Calculated properties

| formula | space group | system | observed | theory | remark | ionisation energy [eV] |
|---|---|---|---|---|---|---|
| BaSrCl4 (11-20) | R-3m | 5.0 Å thick film | - | rMS-RPBEl | - | 6.61 |
| CdSn3Te4 (110) | P4/mmm | 12.4 Å thick film | - | HSE | - | 4.39 |
| Sr4CaTe5 | I4/mmm | (110) surface, 6.6 Å film | - | GGA-PBEsol | - | 4.70 |
| InTe | R-3m | freestanding sheet, 2-layer | - | HSE06+D3 | - | 5.46 |
| Cd3Zn2S2Se3 (11-20) | R3m | 6.1 Å thick film | - | HSE | - | 6.33 |
| Cd2HgO3 (11-20) | R-3m | 5.1 Å thick film | - | r²SCAN | - | 5.25 |
| AgCl | R3m | (11-20) surface, 6.3 Å film | AgCl (Fm-3m): ionisation energy = 6 eV (photoemission threshold) | WC | - | 6.51 |
| AcGaF6 (11-20) | R-3m | 7.1 Å thick film | - | r2SCAN+D4 | - | 9.57 |
| Pb2CdSe2Te (11-20) | P-3m1 | 8.6 Å thick film | - | HSE | - | 5.31 |
| TlCdBr3 (001) | Pnma | 15.2 Å thick film | - | r²SCAN | - | 6.49 |
| CuMnBiSe3 (010) | P2_1/m | 3.9 Å thick film | - | HSE | not the ground state | 5.65 |
| Ba2MgB2S6 (100) | C2/m | 9.9 Å thick film | - | r²SCAN | - | 4.38 |